First-principles data

CuMoO4-III in P-1, triclinic by HSE06 -> Λ_50 at 300 K (phonon BTE, HSE06) 19.2 nm, relative contribution of four-phonon processes to the scattering of heat-carrying modes at 300 K, from the Boltzmann transport equation with HSE06 13.7 %
Cu3InO6 in Cmmm by HSE06 -> Λ_50 at 300 K (phonon BTE, HSE06) 105.3 nm, relative contribution of four-phonon processes to the scattering of heat-carrying modes at 300 K, from the Boltzmann transport equation with HSE06 12.3 %
MnGa2S4 in I-4, tetragonal by HSE06 -> Λ_50 at 300 K (phonon BTE, HSE06) 128.6 nm, relative contribution of four-phonon processes to the scattering of heat-carrying modes at 300 K, from the Boltzmann transport equation with HSE06 10.0 %
CaTi2O4 in Cmcm by HSE06 -> Λ_50 at 300 K (phonon BTE, HSE06) 36.1 nm, relative contribution of four-phonon processes to the scattering of heat-carrying modes at 300 K, from the Boltzmann transport equation with HSE06 7.3 %